formula	theory	total energy change from the initial state [eV]
Si: silicon with 1 B added and 3 Si removed, structure e1d10b	DFT-r2SCAN	-1.92